Computed values

r²SCAN-D4//ωB97X-D3(BJ) gives the reaction TaCl₂Br₃(g) + e⁻ → TaCl₂Br₂⁺(g) + Br(g) + 2e⁻ (remark: not checked against measurements) a 0 K thermochemical threshold energy of 9.94 eV.

PBEsol + non-self-consistent spin-orbit coupling on rescaled r²SCAN geometries predicts that a free-standing (111) slab, 1.81 nm thick, of ruthenium aluminide [Pm3̄m, no. 221] (21 atomic layers thick, Al-terminated top and bottom, current in the [101̄] direction at 300 K) (remark: not checked against measurements) has a width-normalised ballistic conductance for a chemical potential shift of -0.2 eV of 19.9 G₀/nm, a width-normalised ballistic conductance for a chemical potential shift of -0.1 eV of 20.0 G₀/nm, a width-normalised ballistic conductance for a chemical potential shift of +0.1 eV of 17.3 G₀/nm and a width-normalised ballistic conductance for a chemical potential shift of +0.2 eV of 15.9 G₀/nm.

transition-state theory on optB88-vdW//r²SCAN+rVV10 gives the reaction [C2F3O2]* + HfCp(NMe2)3 → NMe2* + [C2F3O2]Hf(C5H5)(NMe2)2 (HfCp(NMe2)3 = (cyclopentadienyl)tris(dimethylamido)hafnium) at a full inhibitor layer of CF3COOH (bound by CF3COOH + NH2* → C2O2F3* + NH3; 3.4 per nm²), less one molecule per cell, on a-Si₃N₄ with 4.3 NH₂/nm² and 4.3 NH/nm² (surface cell area 1.16 nm², p = 10 Pa) (remark: not checked against measurements; a higher saddle may lie on the way; an unconfirmed saddle; its edge-sharing tetrahedra may be unusually reactive; one patch of a glass that a learned potential made; the slab has a lower form; with estimated vibrations) a log10 of the net rate per site in s⁻¹ at 150 °C, ignoring competing reactions of -32.4, a log10 of the net rate per site in s⁻¹ at 250 °C, ignoring competing reactions of -27.3 and a log10 of the net rate per site in s⁻¹ at 350 °C, ignoring competing reactions of -24.0.

rev-vdW-DF2 predicts that the conversion of Al(CH₃CH(CH₂)CH₃)3 and TiF₄ into Al(CH₃CH(CH₂)CH₃)3F and TiF₃ (all adsorbed) on the aluminum-terminated (110) face of Al₃Ti (remark: this method puts whole depositions too far uphill) has a ΔrE for separately adsorbed species of 0.33 eV.

r2SCAN predicts that an O atom (neighbours Zn at 1.98 Å (which has 4 O), Zn at 2.03 Å (5 O), In at 2.21 Å (6 O), In at 2.30 Å (5 O); 2.4 Å from the defect) at interstitial H (charge 0; as H on metal; nearest metals Zn at 1.7 Å, In at 2.3 Å, Zn at 2.4 Å, Zn at 2.6 Å and In at 3.2 Å) in amorphous In-Zn oxide (In:Zn = 2:1) (remark: a learned potential made the glass; the structure isn't a minimum in HSE06; this form is never the stable one in HSE06) has an A_iso(¹⁷O) of -24.1 MHz, a smallest-magnitude principal value of the ¹⁷O hyperfine tensor of -8.6 MHz, a principal ¹⁷O HFCC (middle in magnitude) of -9.2 MHz and a principal ¹⁷O hyperfine coupling constant of largest magnitude of -54.6 MHz.

ωB97M-V/SMD//B3LYP-D4 predicts that aqueous-phase Si–O bond scission by H₃PO₄ + H₃O⁺ in the SiO₂ model cluster Si(OSiH₃)(OH)₂-OSiH₃ (explicit solvation by 3 extra waters, 1 molar etchant in preassociated form, associative channel) (remark: this method missed its lab check; the change with temperature is unreliable) has an effective activation Gibbs energy at 80 °C (maximum rise above the lowest preceding minimum, reactants included) of 78.3 kJ/mol, a log10 k (Eyring, per bond, k in s⁻¹, 80 °C, 1 M preassociated etchant) of 1.3, an effective activation Gibbs energy at 160 °C (maximum rise above the lowest preceding minimum, reactants included) of 97.3 kJ/mol and a log10 k (Eyring, per bond, k in s⁻¹, 160 °C, 1 M preassociated etchant) of 1.2.

HSE06 gives v_Si in 3C-silicon carbide [F4̄3m, no. 216] (spin-polarized, total moment 0 μB at charge state 0 and 1 μB at charge state -1, not the lowest-energy structure but a metastable one at charge state -1) (remark: the spin is unsure; may be a broken-symmetry spin state) a generalized coordinate change ΔQ, charge states 0/-1 of 0.72 amu^½ Å and a maximum ionic displacement between the 0 and -1 charge states of 0.06 Å.

ωB97M-V/SMD//B3LYP-D4 with 12 explicit outer waters plus a DLPNO-CCSD(T) correction found without them predicts that the ionic dissociation of H₃NSO₃ in liquid H2O yielding H₂NSO₃⁻ + H⁺ (ligand, in any protonation state: sulfamate) (remark: the method's mean absolute error on like measurements is 1.0 log units) has an acid dissociation constant (pKa) at 25 °C of 1.5.

r2SCAN gives anion-substituted WZ AlN ([P] = 4.17% of anions) (variable-cell relaxation to zero stress, Al₄₈P₂N₄₆ supercell) (remark: the same calculation in r2SCAN+rVV10 missed its lab check) an optical dielectric constant normal to the c-axis of 4.38 and an εzz^∞ (z ∥ c) of 4.63.

rev-vdW-DF2 predicts that SiCl₂I on Si-terminated NbSi₂(101̄2) has a net Bader charge of the adsorbate of -0.46 e, a ΔΦ upon adsorption (1 adsorbate per 1.53 nm²) of 0.19 eV and an upper end of the adsorbate's harmonic vibrational spectrum of 476 cm^-1.

ωB97M-V//ωB97X-D3(BJ) predicts that the gas-phase dissociative ionization e⁻ + CaS → Ca⁺ + S + 2 e⁻ (remark: not checked against measurements) has a 0 K thermochemical threshold energy of 9.42 eV.

rev-vdW-DF2 predicts that the reaction Rh(cod)Cp(g) + 29 N2O(g) → Rh(s) + 13 CO2(g) + 11/2 H2(g) + 29 N2(g) + 3 H2O(g) (cod: 1,5-cyclooctadiene) (remark: this method missed its lab check, putting depositions too far uphill) has an electronic contribution to the reaction energy of -66.50 eV, a free energy change of the reaction at 200 °C, 1 bar of each gas of -83.02 eV, a free energy change of the reaction at 300 °C, 1 bar of each gas of -85.99 eV and a free energy change of the reaction at 400 °C, 1 bar of each gas of -89.02 eV.

harmonic transition-state theory on RPBE//rev-vdW-DF2 predicts that the reaction ring-C6* → chain-C6* on Ru(10-15) (chain-C6: a chain of bare carbon atoms, ring-C6: a ring of bare carbon atoms) has a lg(k_fwd/s⁻¹) at 200 °C of 9.5, a lg(k_fwd/s⁻¹) at 300 °C of 10.2, a lg(k_fwd/s⁻¹) at 400 °C of 10.7 and a log10 kb(300 °C) in s⁻¹, backward reaction of -3.2.

HSE06 gives an O vacancy with 2 added H near the a-SiO₂/a-InGaZnO₄ interface (model 2) (in the amorphous InGaZnO₄, 1.3 Å away from interface 2) (remark: one site in one model; a metastable level; the glass itself may hold the carrier; the passivant doesn't stay bonded at the defect; this method missed its lab check) an ε(+1/0) − E_VBM, a-InGaZnO₄ of 2.17 eV.

transition-state theory on RPBE with r²SCAN+rVV10's prefactor predicts that the Mo monomer on Cu(111) with a quarter of the first-layer atoms replaced by In (remark: not checked against measurements; functionals disagree on its spin; the added element's arrangement is assumed) has a k_hop per path along the easiest direction (T = 25 °C) of 130000 s⁻¹, a k_hop per path along the easiest direction (T = 100 °C) of 3.6e+06 s⁻¹, a k_hop per path along the easiest direction (T = 250 °C) of 1.6e+08 s⁻¹ and a k_hop per path along the easiest direction (T = 400 °C) of 1.3e+09 s⁻¹.

HSE06-D3(BJ)//r²SCAN+rVV10 predicts that the reaction O-H* + MoCl5 → O-MoCl4* + HCl at a full inhibitor layer of butanethiol (bound by BuSH + OH* → C4H9S* + H2O; 3.1 per nm²) on non-crystalline Ta₂O₅ with 4.7 surface OH groups per square nanometer (A = 1.27 nm² per cell) (remark: not checked against measurements; from a constrained structure, not a true saddle; one patch of a glass that a learned potential made; other bonds change too; the reference layer relaxed to a lower form; the slab has a lower form) has an energy of the transition state with respect to the separated reactants of -0.98 eV and a change in transition-state energy due to the inhibitor (inhibited − uninhibited, most favorable site on each) of 1.47 eV.

HSE06-D3(BJ)//r²SCAN+rVV10 gives the reaction 2 Bi (top layer) → Bi2(g) + a dimer vacancy (desorption of a group V dimer) at the two atoms of one dimer (bare Bi and bare Bi) on clean Ge(001)-(2×1) capped with a single atomic layer of Bi (A = 2.56 nm² per surface cell) (remark: not checked against measurements; for the first to leave a perfect terrace; no saddle was found) an activation energy of 5.23 eV.

r²SCAN + transition-state theory gives interstitial H in amorphous Ga-Zn oxide (Ga:Zn = 1:1) (162-atom sample no. 4) (remark: a learned potential made the glass; the activation energy is too high, to judge by measurements) an activation energy for defect diffusion (charge +1, 100–400 °C) of 1.12 eV and a lg(D0 / cm² s⁻¹), charge state +1, Arrhenius fit over 100–400 °C of -1.7.

PBE0-D3(BJ)/SMD//B3LYP-D4 with no outer waters gives the aqueous conversion of [Ni(C2H7NO)(H2O)4]²⁺ (octahedral, triplet, ligand bound by 1 alcohol OH and 1 amine N, protonated at coordinated alcohol O) to [Ni(C2H7NO)(H2O)5]²⁺ (octahedral, triplet, ligand bound by 1 amine N, protonated at alcohol O) (balanced by liquid water; ligand, in any protonation state: ethanolamine) (remark: not checked against measurements) a standard-state Gibbs free energy change (25 °C) of 17.4 kJ/mol.

r²SCAN with HSE06 band edges gives Mgᵢ in zinc orthostannate [P4₁22, no. 91] (remark: a further charge may be stable; a lower state may be missing) a lowest charge state that is stable of 0.00 e.

r²SCAN with semicore states predicts that an In atom (bonded to 5 O at 2.05 to 2.23 Å) in amorphous InGaZnO4 of low density (5.24 g/cm³) (defect-free, quenched sample 3) (remark: such values missed their lab check, which had only other elements; a learned potential made the glass) has a ¹¹⁵In nuclear quadrupole coupling constant (C_Q) of -289 MHz.

r²SCAN+rVV10 predicts that a self-standing TiO₂(100) film of 6 cationic layers derived from the bulk brookite structure (orientation given for a 9.2 × 5.4 × 5.1 Å bulk cell, each surface carrying 4 adsorbed H₂O per 28 Å²) (remark: not checked against measurements; some molecules are loosely bound and turn easily; sensitive to the arrangement of H) has an absolute vacuum-level difference between the two surfaces of 0.01 eV and a ΔIP vs. bare film (bulk VBM reference, mean of both surfaces) of -1.38 eV.

r²SCAN+rVV10 gives rock salt-type AlN:Li,Ti (4.17% Li, 8.33% Ti, relative to all cations) (σ = 0, single SQS configuration, Al₄₂Ti₄Li₂N₄₈) (remark: not checked against measurements) an a-axis lattice constant of 4.062 Å.

LAK on r²SCAN geometries predicts that a Ga atom (bonded to 4 O; 2.97 Å from the defect) at interstitial H (charge -1; as a hydroxyl; nearest metals Ga at 2.3 Å, Zn at 2.8 Å, Ga at 3.0 Å, Ga at 3.1 Å and Ga at 3.1 Å) in a-GaZnO (Ga:Zn = 5:1) (remark: such values missed their lab check; a learned potential made the glass; metals trap two of the electrons, and in HSE06 such forms are almost never as stable as charge +1; the sign means little, as η is near 1) has a ⁷¹Ga C_Q of -16.9 MHz.